Calculated properties

| crystal | space group | system | functional | remark | result |
|---|---|---|---|---|---|
| C<sub>8</sub>H<sub>7</sub>Cl<sub>4</sub>N<sub>2</sub>O<sub>2</sub> | P2<sub>1</sub>/m, no. 11 | under 1.5 GPa pressure | rVV10 | without LO-TO splitting | ω<sub>max</sub>(Γ) 3411 cm⁻¹ |
| C<sub>7</sub>H<sub>6</sub>N<sub>2</sub> | P2<sub>1</sub>, no. 4 | under 2 GPa pressure | HSE06+D3 | - | calculated bandgap energy 4.20 eV |
| Hg<sub>2</sub>Mg<sub>3</sub>Se<sub>2</sub>Te<sub>3</sub> | Imm2, no. 44 | - | DD-r²SCANH | - | calculated bandgap energy 1.60 eV |
| HfTi3O8 | C2/m | - | AM05 | - | calculated bandgap energy 1.91 eV |